MnCa$_2$Cl$_6$ (R-3) by LDA -> magnetic moment 0.56 μB/atom
Ta3GaC2 (P63/mmc) by r2SCAN -> density 13.39 g/cm³, mean distance to the nearest neighbour 2.299 Å, lattice constant a 3.097 Å, lattice constant c 19.00 Å, mean distance from the Ta site to its first shell of neighbours 2.203 Å
Mo$_2$Lu$_2$C$_3$ (C2/m), +1.5% (001) biaxial strain, out-of-plane dimension fixed by r2SCAN -> reflectance at 589 nm 44.36 %, refractive index at 589 nm 3.231, extinction coefficient at 589 nm 2.308, refractive index at 193 nm 2.034, extinction coefficient at 193 nm 2.047
C5H5ClIAs (P2_1/m) by PBEsol+D3(BJ) (remark: doubtful) -> electron effective mass 2.06 m_e